## luzonite Ga0.75Al0.25As in P-43m, No. 215
r2SCAN+rVV10 results
net magnetic moment μ: 0.00 μB per atom

## AcNbO4 in Cmc21
r2SCAN+rVV10 results
net magnetic moment μ: 0.00 μB per atom

## Ag2BiIClF3 in P-1, No. 2
hybrid DFT (HSE06) results
net magnetic moment μ: 0.00 μB per atom

## SrCaBN2F in R3m, No. 160
DFT (r2SCAN) results
net magnetic moment μ: 0.00 μB per atom

## orthorhombic LuFeO3
DFT (r2SCAN) results
net magnetic moment μ: 0.00 μB per atom
experimental value: saturation moment per atom 0.0108 μB (orthoferrite, in a saturating field, weak ferromagnetic moment of canted antiferromagnet)

## B14As3P11 in R3m, No. 160
r2SCAN+rVV10 results
net magnetic moment μ: 0.00 μB per atom

## K2BiPaO6 in P4/mmm, No. 123
DFT (r2SCAN) results
net magnetic moment μ: 0.00 μB per atom

## Ca8Pd7ThF48 in R-3
hybrid DFT (HSE06) results
net magnetic moment μ: 0.00 μB per atom

## MgHf4Ti7N12 in P2/m
DFT (r2SCAN) results
net magnetic moment μ: 0.00 μB per atom

## Hf9Co6Sb10 in P-4, No. 81
r2SCAN+rVV10 results
net magnetic moment μ: 0.00 μB per atom

## KSr2Nb3Os8Sn5 in P4/mmm, No. 123
DFT (r2SCAN) results
net magnetic moment μ: 0.02 μB per atom

## Sr2(AsO4)Cl in P21/c
DFT (r2SCAN) results
net magnetic moment μ: 0.00 μB per atom

## K5Cu10Mg2Sb4Se2F7 in I4/mmm, No. 139
DFT (r2SCAN) results
net magnetic moment μ: 0.00 μB per atom

## TiAg2Al5 in P4/mmm
DFT (r2SCAN) results
net magnetic moment μ: 0.00 μB per atom

## CsRbIn2S4 in C2/c
DFT (r2SCAN) results
net magnetic moment μ: 0.00 μB per atom

## Li2Ge3Te2O13 in P-3
DFT (r2SCAN) results
net magnetic moment μ: 0.00 μB per atom

## BeCdZn2P8 in C2
r2SCAN+rVV10 results
net magnetic moment μ: 0.00 μB per atom

## RbAu(OH)4 in Amm2
DFT (r2SCAN) results
net magnetic moment μ: 0.00 μB per atom

## SrAl2ThO6 in I-42m
DFT (r2SCAN) results
net magnetic moment μ: 0.00 μB per atom

## CaSn2GeO7 in Cmcm, No. 63
HSEsol results
net magnetic moment μ: 0.00 μB per atom

## BaGeN2 in Cmce, No. 64
DFT (r2SCAN) results
net magnetic moment μ: 0.00 μB per atom

## Bi2Be2SiO7 in P-421m
r2SCAN+rVV10 results
net magnetic moment μ: 0.00 μB per atom

## Li3MgScZrN4 in Cm, No. 8
DFT (r2SCAN) results
net magnetic moment μ: 0.00 μB per atom

## Ba3BeO3(O2) in P21/m
DFT (r2SCAN) results
net magnetic moment μ: 0.00 μB per atom

## Sc6V24C25 in P1
DFT (r2SCAN) results
net magnetic moment μ: 0.00 μB per atom

## AlGeAsO6 in Pmn21, No. 31
DFT (r2SCAN) results
net magnetic moment μ: 0.00 μB per atom

## Ti4Nb2SnB10S2 in P-3m1, No. 164
DFT (r2SCAN) results
net magnetic moment μ: 0.00 μB per atom

## Sr4SnO6 in R-3c
r2SCAN+rVV10 results
net magnetic moment μ: 0.00 μB per atom

## Zr3N2F6 in P-62m, No. 189
hybrid DFT (HSE06) results
net magnetic moment μ: 0.00 μB per atom

## Be2Si2SbAs3 in C2
DFT (r2SCAN) results
net magnetic moment μ: 0.00 μB per atom

## Ta2Te3 in R-3m, No. 166
DFT (r2SCAN) results
net magnetic moment μ: 0.00 μB per atom

## Ba16OsW7O40 in Cm, No. 8
DFT (r2SCAN) results
remark: the magnetic order is undecided
net magnetic moment μ: 0.03 μB per atom